Computed values

PBE bands matched to HSE06, with golden-rule ionisation and PBE phonon scattering in an energy-diffusion equation gives 1.4 µm of GaIn3P4, doped to 2.2e16 cm⁻³ an electric field F at α<sub>h</sub> = 10⁴ cm⁻¹ of 0.486 MV/cm.
PBE bands matched to HSE06, with golden-rule ionisation and PBE phonon scattering in an energy-diffusion equation predicts that AlGaAs<sub>2</sub> with a thickness of 1.22 µm and a doping concentration of 1 × 10¹⁵ cm⁻³ has an electric field F at α<sub>h</sub> = 10⁴ cm⁻¹ of 0.412 MV/cm.
PBE bands matched to HSE06, with golden-rule ionisation and PBE phonon scattering in an energy-diffusion equation predicts that GaAs with a thickness of 1 µm and a doping concentration of 2 × 10¹⁵ cm⁻³ has an electric field F at α<sub>h</sub> = 10⁴ cm⁻¹ of 0.296 MV/cm.